DFT results

[r²SCAN+rVV10] thorium nitride iodide [P4/nmm]: net moment = 0.0 μB/atom
[hybrid DFT (HSE06)] Be₅Se₄I₂ [P4̄m2]: calculated band gap = 2.9 eV
[DFT (r2SCAN)] OsNi₂Re₂W [P2₁/m]: bulk modulus = 333 GPa
[HSEsol] Na3AlP2 [Ibam]: calculated band gap = 2.1 eV
[r²SCAN+rVV10] Rh₃Mn₄Te₄ [Amm2]: energy of formation = -0.4 eV/atom
[r²SCAN+U] manganese(II) fluoride [I4/m]: largest atomic moment = 4.25 μB, magnetisation = 0.00 T, lead of parallel spins over the best other order = -9 meV per magnetic atom; vs observed: MnF2 (rutile, P42/mnm): ordered moment 5 μB (for Mn)
[hybrid DFT (HSE06)] RbTlGeO4 [I-4]: net moment = 0.0 μB/atom
[DFT (r2SCAN)] AgK₂F₆ [I4/mmm]: largest atomic moment = 0.37 μB, magnetisation = 0.00 T, lead of parallel spins over the best other order = -3 meV per magnetic atom
[HSEsol] K2NaGaAs2 [Ibam]: net moment = 0.0 μB/atom
[r²SCAN+U] TcMn₂O₄ [Imma]: calculated least direct gap = 0.39 eV
[DFT (PBE)] SnNaN [P6₃mc]: calculated least direct gap = 1.21 eV
[DFT (r2SCAN)] Mo₆PaS₈ [R3̄] (remark: the magnetic order is undecided): largest atomic moment = 0.92 μB, magnetisation = 0.04 T, lead of parallel spins over the best other order = 0.0 meV per magnetic atom
[DFT (r2SCAN)] low cordierite Al₄Mg₂Si₅O₁₈: density = 2.50 g/cm³, energy above competing phases = -1 meV/atom, cohesive energy = 6.32 eV/atom; vs observed: density 2.51 g/cm³ (cordierite, synthetic, X-ray density)
[DFT (r2SCAN)] IrV₆Ta [Pm3̄]: net moment = 0.0 μB/atom
[DFT (r2SCAN)] Cu₂CsF₇ [Cmmm]: net moment = 0.0 μB/atom
[hybrid DFT (HSE06)] H₂Si₂CO₃ [P2₁]: energy of formation = -1.7 eV/atom
[r²SCAN+rVV10] TlKTe₂ [I4̄]: net moment = 0.0 μB/atom
[hybrid DFT (HSE06)] HoLiS₂ [R3̄m] (remark: 4f levels left out): calculated least direct gap = 3.95 eV
[DFT (r2SCAN)] CaPd3P2 [P-3m1]: energy of formation = -0.7 eV/atom
[DFT (r2SCAN)] potassium hexabromoosmate [C2/m]: energy of formation = -1.1 eV/atom
[DFT (r2SCAN)] MgCu2-type Pd₂Ba: energy of formation = -0.6 eV/atom
[DFT (r2SCAN)] AgBaNaC₄ [R3m]: calculated least direct gap = 3.29 eV
[DFT (r2SCAN)] Sr3Ru2O7F2 [P2/c]: net moment = 0.0 μB/atom
[DFT (r2SCAN)] NaFeS2 [I-42d]: density = 2.59 g/cm³, energy above competing phases = -1 meV/atom, cohesive energy = 3.82 eV/atom